| Formula | Symmetry | Functional | Remark | Mixing energy relative to In4AlAs3Sb2 and In4AlN3Sb2 in the Cm structure [meV/atom] |
|---|---|---|---|---|
| In4AlAsN2Sb2 | Cm, #8 | PET-OMat-S (machine-learned potential) | doubtful: the cell and its end members may not have kept one structure | 61.73 |